First-principles data

The (1 0 0) surface of titanium orthosilicate (TiSiO₄) [Cmmm] (6.3 Å film) was studied in DFT-PBE, where its electron affinity equals 4.6 eV. A nanosheet of Zn₂PBr [R3m] (2 layers) was studied in PBE+D2 (remark: doubtful: the gap is so narrow that the bands may be crossed or inverted), where its theoretical smallest direct gap equals 0.114 eV. The (11-20) surface of In3P2As [P3m1] (4.3 Å film) was studied in DFT-r2SCAN, where its mean distance to the nearest neighbour equals 2.510 Å, its distance between the film's outermost nuclei equals 2.810 Å and its shortest distance between two atoms equals 2.487 Å. N substituting for S in Cd2SSe [R3m] (1 in 7) was studied in DFT-PBE (remark: doubtful: it includes the strain energy of another functional's geometry), where its substitution energy equals 3.9 eV. Within DFT-r2SCAN, Se on the Br site in Na₆O₂BrCl [Fm3̄m] (1 in 4) is found to have a lattice constant a of 8.988 Å, a mean distance from the doped site to its 12 nearest neighbours of 3.099 Å and a change in volume per atom of -0.122 %. Within DFT-PBE, a sheet of BiSbSeTe2 [R3m] (2 layers) is found to have a theoretical smallest direct gap of 0.539 eV. The (1 1 0) surface of Heusler MnNi₂Ge [Fm3̄m] (8.1 Å film) was studied in MACE-MPA-0 (machine-learned potential), where its surface energy equals 1.3 J/m². InAlO₃ [R3c] was studied in SevenNet-l3i5+D3(BJ) (machine-learned potential), where its bulk modulus equals 174 GPa. Within DFT-PBE, the (112̄0) surface of CdZnTe₂ [R3m] (4.5 Å film) is found to have a mean distance to the nearest neighbour of 2.653 Å, a distance between the film's outermost nuclei of 2.945 Å and a shortest distance between two atoms of 2.597 Å. Fe on the Ni site in Co₃NiSi₈ [I4/mmm] (1 in 4) was studied in DFT-PBEsol (remark: doubtful: it includes the strain energy of another functional's geometry), where its substitution energy equals 0.4 eV. Within DFT-PBEsol, the (11-20) surface of CoAg [P-6m2] (6.7 Å film) is found to have a density of states within about 0.2 eV of the Fermi level of 1.137 states/eV per atom, a spin polarisation near the Fermi level of -76.64 % and a largest spin moment on one atom of 1.774 μB. The (1 0 0) surface of HfWO₄ [I4̄m2] (8.1 Å film) was studied in vdW-DF-cx, where its theoretical band gap equals 0.0 eV.